PtAg2BaSi in I4mm, tetragonal by PET-OMAD-S (machine-learned potential) -> shear modulus (Hill average) 29.32 GPa, Young's modulus (Hill average) 78.43 GPa, elastic constant C11 112.3 GPa, elastic constant C12 48.75 GPa, elastic constant C13 72.26 GPa, elastic constant C33 122.2 GPa